Q: What does PBEsol give for Hf2NbWC4 (C2/m)?
A: The N(E) within ~0.2 eV of EF is 0.321 states/eV per atom, the Hill-averaged shear modulus GH is 214.3 GPa, the VRH Young's modulus is 520.4 GPa, the Poisson's ratio (Hill) is 0.214, the polycrystalline longitudinal elastic wave velocity vl is 6.859 km/s and the speed of sound (shear waves, polycrystal) is 4.138 km/s.